First-principles data

We ran harmonic transition-state theory on optB88-vdW//rev-vdW-DF2 on the reaction (EtCp)* → cyclo[C(CHCH3)CHCHCHCH]* + H* on Al-terminated RuAl(100) (remark: the same calculation in rev-vdW-DF2 missed its lab check on barriers) and found that its base-10 logarithm of the forward reaction rate constant in s⁻¹ at 200 °C is 2.5, its base-10 logarithm of the forward reaction rate constant in s⁻¹ at 300 °C is 4.2, its base-10 logarithm of the forward reaction rate constant in s⁻¹ at 400 °C is 5.4 and its lg(k_rev/s⁻¹) at 300 °C, site-normalised, unit coverages is 0.8.